First-principles data

Crystal & Space group & Case & Theory & Remark & Energy of the overall reaction per atom removed [eV] \\
\hline
(100) surface of β-ZrF₄ & - & reaction Zr* + 4 F* + 4 HCOOH(g) → Zr vacancy + Zr(HCOO)4(g) + 4 HF(g) at a top Zr atom (originally bonded to 6 F), surface area of 1.54 nm² per cell & RPBE//r2SCAN+rVV10 & r2SCAN+rVV10 missed its lab check on which materials etch & 2.50 \\
chlorinated m-HfO₂(1̄11) with 9.2 Cl/nm² & - & reaction Hf* + 4 Cl* + 4 CH3OH(g) → Hf vacancy + Hf(OCH3)4(g) + 4 HCl(g) at a top Hf atom (originally bonded to 4 O and 3 Cl), surface area of 1.31 nm² per cell & rev-vdW-DF2//r2SCAN+rVV10 & r2SCAN+rVV10 missed its lab check on which materials etch; includes the strain of a crowded layer; may include a rearrangement of the surface & 1.73 \\
CuCl2(001) & - & reaction Cu* + 2 Cl* + 2 HBr(g) → Cu vacancy + CuBr2(g) + 2 HCl(g) at a top Cu atom (originally bonded to 4 Cl), 1.67 nm² cell & HSE06-D3(BJ)//r2SCAN+rVV10 & r2SCAN+rVV10 missed its lab check on which materials etch; a lower magnetic state may exist; its electronic state is in doubt & 3.26 \\
amorphous AlOF & - & reaction Al* + 3 F* + H(Me2amd)(g) → Al vacancy + AlF2(Me2amd)(g) + HF(g) (Me2amd = N,N'-dimethylacetamidinate) at a top Al atom (originally bonded to 4 F and 2 O), in a rebuilt form of the surface, 1.39 nm² cell & RPBE//r2SCAN+rVV10 & r2SCAN+rVV10 missed its lab check on which materials etch; one site of one small amorphous model & 2.79 \\
pristine α-Al₂O₃(0001) & - & reaction Al* + 3 CH3COOH(g) → Al vacancy holding 3 H + Al(CH3COO)3(g) at a top Al atom (originally bonded to 3 O), surface area of 1.37 nm² per cell & RPBE//r2SCAN+rVV10 & r2SCAN+rVV10 missed its lab check on which materials etch & -1.68 \\
surface-fluorinated wurtzite ZnO(101̄0), θ(F) = 11.9 nm⁻² & - & reaction Zn* + 2 F* + 2 Sn(acac)2(g) → Zn vacancy + Zn(acac)2(g) + 2 SnF(acac)(g) at a top Zn atom (originally bonded to 4 F and 1 O), surface area of 1.34 nm² per cell & HSE06-D3(BJ)//r2SCAN+rVV10 & r2SCAN+rVV10 missed its lab check on which materials etch; the surface is metastable, as it has a lower form & 1.04 \\
bare β-Ga2O3(010) & - & reaction Ga* + 3 HCl(g) + TMEDA(g) → Ga vacancy holding 3 H + GaCl3(TMEDA)(g) (TMEDA = tetramethylethylenediamine) at a top Ga atom (originally bonded to 3 O), 1.37 nm² cell & rev-vdW-DF2//r2SCAN+rVV10 & not checked against measurements; the surface is metastable, as it has a lower form & -5.20 \\
amorphous HfF4 & - & reaction Hf* + 4 F* + 3 Sn(acac)2(g) → Hf vacancy + HfF(acac)3(g) + 3 SnF(acac)(g) at a top Hf atom (originally bonded to 6 F), 1.39 nm² cell & rev-vdW-DF2//r2SCAN+rVV10 & r2SCAN+rVV10 missed its lab check on which materials etch; one site of one small amorphous model & 1.45 \\
NiCl₂ in its bulk form & R-3m & etch reaction NiCl2(s) + CH4(g) → NiCl(CH3)(g) + HCl(g) & r2SCAN+rVV10 & - & 4.48 \\
ScF₃ in its bulk form & Pm-3m & etch reaction ScF3(s) + 3 CH4(g) → Sc(CH3)3(g) + 3 HF(g) & rev-vdW-DF2//r2SCAN+rVV10 & only r2SCAN+rVV10 has a lab check's verdict & 11.28 \\
MnCl₂(101̄4) surface & - & reaction Mn* + 2 Cl* + Hhfac(g) → Mn vacancy + MnCl(hfac)(g) + HCl(g) at a top Mn atom (originally bonded to 5 Cl), surface area of 1.58 nm² per cell & RPBE//r2SCAN+rVV10 & r2SCAN+rVV10 missed its lab check on which materials etch & 1.09 \\
clean (111) surface of CuO & - & reaction Cu* + 2 Hhfac(g) → Cu vacancy holding 2 H + Cu(hfac)2(g) at a top Cu atom (originally bonded to 3 O), surface area of 1.39 nm² per cell & r2SCAN+rVV10 & this method missed its lab check on which materials etch; another spin state is close in energy; r2SCAN+rVV10 distorts this crystal's cell & -0.92 \\
SrF2(111) & - & reaction Sr* + 2 F* + Al(CH3)3(g) → Sr vacancy + SrF(CH3)(g) + AlF(CH3)2(g) at a top Sr atom (originally bonded to 7 F), 1.29 nm² cell & r2SCAN+rVV10 & this method missed its lab check on which materials etch & 7.43 \\
solid Ru & P63/mmc & etch reaction Ru(s) + 2 HCl(g) + PMe3(g) → RuCl2(PMe3)(g) + H2(g) & RPBE//r2SCAN+rVV10 & only r2SCAN+rVV10 has a lab check's verdict; another spin state is close in energy & 0.92 \\
Sc₂O₃ in its bulk form & Ia-3 & etch reaction 1/2 Sc2O3(s) + 3 Hacac(g) → Sc(acac)3(g) + 1.5 H2O(g) & rev-vdW-DF2//r2SCAN+rVV10 & only r2SCAN+rVV10 has a lab check's verdict & -0.10 \\
InF₃(011̄2) surface & - & reaction In* + 3 F* + Sn(acac)2(g) → In vacancy + InF2(acac)(g) + SnF(acac)(g) at a top In atom (originally bonded to 6 F), surface area of 1.17 nm² per cell & rev-vdW-DF2//r2SCAN+rVV10 & r2SCAN+rVV10 missed its lab check on which materials etch & 3.24 \\
α-AlF₃(112̄0) & - & reaction Al* + 3 F* + SiCl4(g) → Al vacancy + AlF2Cl(g) + SiFCl3(g) at a top Al atom (originally bonded to 5 F), surface area of 1.39 nm² per cell & RPBE//r2SCAN+rVV10 & r2SCAN+rVV10 missed its lab check on which materials etch & 1.97 \\
(100) surface of β-ZrF₄ & - & reaction Zr* + 4 F* + 2 NH3(g) → Zr vacancy + ZrF2(NH2)2(g) + 2 HF(g) at a top Zr atom (originally bonded to 6 F), surface area of 1.54 nm² per cell & RPBE//r2SCAN+rVV10 & r2SCAN+rVV10 missed its lab check on which materials etch & 3.19 \\
fluorinated rutile SnO2(110), with 9.3 F per nm² & - & reaction Sn* + 4 F* + H2(g) → Sn vacancy + SnHF3(g) + HF(g) at a top Sn atom (originally bonded to 5 O and 1 F), 1.29 nm² cell & RPBE//r2SCAN+rVV10 & r2SCAN+rVV10 missed its lab check on which materials etch; sensitive to the slab's thickness & 2.71 \\
ZnF₂(110) with one added ZnF₂ unit & - & reaction Zn* + 2 F* + Al(CH3)3(g) → ZnF(CH3)(g) + AlF(CH3)2(g) at the added Zn atom (originally bonded to 5 F), surface area of 1.65 nm² per cell & HSE06-D3(BJ)//r2SCAN+rVV10 & r2SCAN+rVV10 missed its lab check on which materials etch & 0.67 \\
bulk La2O3 & P-3m1 & etch reaction 1/2 La2O3(s) + 3 HCl(g) + 2 PMe3(g) → LaCl3(PMe3)2(g) + 1.5 H2O(g) & HSE06-D3(BJ)//r2SCAN+rVV10 & only r2SCAN+rVV10 has a lab check's verdict; the last uptake includes an O atom's return to its site & -1.77 \\
LaF₃ in its bulk form & P-3c1 & etch reaction LaF3(s) + 3 C2H6(g) → La(C2H5)3(g) + 3 HF(g) & r2SCAN+rVV10 & - & 12.91 \\
GaF3(01-12) with one added GaF3 unit & - & reaction Ga* + 3 F* + HCl(g) → GaF2Cl(g) + HF(g) at the added Ga atom (originally bonded to 6 F), 2.01 nm² cell & RPBE//r2SCAN+rVV10 & r2SCAN+rVV10 missed its lab check on which materials etch & 0.55 \\
bare rutile TiO2(110) & - & reaction Ti* + 4 Hhfac(g) → Ti vacancy holding 4 H + Ti(hfac)4(g) at a top Ti atom (originally bonded to 5 O), 1.15 nm² cell & ωB97M-V//r2SCAN+rVV10 & r2SCAN+rVV10 missed its lab check on which materials etch; sensitive to the slab's thickness & -1.77 \\
MgCl2(10-14) & - & reaction Mg* + 2 Cl* + 2 NH3(g) → Mg vacancy + Mg(NH2)2(g) + 2 HCl(g) at a top Mg atom (originally bonded to 5 Cl), 1.56 nm² cell & rev-vdW-DF2//r2SCAN+rVV10 & r2SCAN+rVV10 missed its lab check on which materials etch & 5.96 \\
CoCl₂(101̄4) surface & - & reaction Co* + 2 Cl* + 2 Hhfac(g) → Co vacancy + Co(hfac)2(g) + 2 HCl(g) at a top Co atom (originally bonded to 5 Cl), surface area of 1.49 nm² per cell & HSE06-D3(BJ)//r2SCAN+rVV10 & r2SCAN+rVV10 missed its lab check on which materials etch; another spin state is close in energy & 2.33 \\
CaF₂(111) surface & - & reaction Ca* + 2 F* + NH3(g) → Ca vacancy + CaF2(NH3)(g) at a top Ca atom (originally bonded to 7 F), surface area of 1.52 nm² per cell & RPBE//r2SCAN+rVV10 & not checked against measurements & 3.98 \\
YF₃(010) surface & - & reaction Y* + 3 F* + 2 Sn(acac)2(g) → Y vacancy + YF(acac)2(g) + 2 SnF(acac)(g) at a top Y atom (originally bonded to 8 F), surface area of 1.66 nm² per cell & rev-vdW-DF2//r2SCAN+rVV10 & r2SCAN+rVV10 missed its lab check on which materials etch & 4.03 \\
MgO in its bulk form & Fm-3m & etch reaction MgO(s) + 2 HCl(g) + CO(g) → MgCl2(CO)(g) + H2O(g) & rev-vdW-DF2//r2SCAN+rVV10 & only r2SCAN+rVV10 has a lab check's verdict & 0.88 \\
SnF₄ in its bulk form & I4/mmm & etch reaction SnF4(s) + 3 CH3SH(g) → SnF(SCH3)3(g) + 3 HF(g) & r2SCAN+rVV10 & - & 1.56 \\
fluorinated monoclinic ZrO2(-111), with 18.0 F per nm² & - & reaction Zr* + 4 F* + 2 Hhfac(g) → Zr vacancy + ZrF2(hfac)2(g) + 2 HF(g) at a top Zr atom (originally bonded to already come out onto the surface, 6.4 Å from its site, and has 6 F), in a rebuilt form of the surface, 1.33 nm² cell & ωB97M-V//r2SCAN+rVV10 & r2SCAN+rVV10 missed its lab check on which materials etch; the surface has many rebuilt forms, and lower ones may exist; the surface is metastable, as it has a lower form & 2.02 \\
MgF₂(110) surface & - & reaction Mg* + 2 F* + SiCl4(g) → Mg vacancy + MgFCl(g) + SiFCl3(g) at a top Mg atom (originally bonded to 5 F), surface area of 1.58 nm² per cell & RPBE//r2SCAN+rVV10 & r2SCAN+rVV10 missed its lab check on which materials etch & 3.73 \\